Computed values

| formula | space group | case | theory | remark | result |
|---|---|---|---|---|---|
| Au₂Cs₂N₃PZr₂ | #42 | - | DFT-PBEsol | - | volume 26.3 Å3/atom |
| H2MnO2 | - | sheet, -1% biaxial strain in its plane | MACE-MPA-0 (machine-learned potential) | without LO-TO splitting | highest phonon wavenumber at q = 0 (without LO–TO splitting) 3720 cm-1 |